Simulation summary

RPBE//rev-vdW-DF2 predicts that the reaction Ti(N(CH3)2)4* → Ti(N(CH3)2)3* + N(CH3)2* on Si/Ti-terminated C54-TiSi2(131) (axes a < b < c) (remark: no saddle, as the path falls straight to the products; the top lies below the separated reactants or products) has a peak energy of the proposed reaction pathway with respect to the gaseous reactant of -0.13 eV.